Calculated properties

We ran r2SCAN+rVV10 with independent particles and G0W0's gap, at 278 nm on monoclinic TiNa2O3 [P21/c] (gap: G0W0, wavelength: 278, thickness: 500) and found that its real part of the refractive index at 278 nm (provided the direct gap exceeds the photon energy) is 1.86 and its refractive-index anisotropy Δn at 278 nm (when below the direct energy gap) is 0.133.